Computed values

We ran r2SCAN+D3(BJ)-ATM on the Cu2Al(001) surface in I41/amd (16.7-Å-thick slab) and found that its N(E) within ~0.2 eV of E_F is 0.261 states/eV per atom.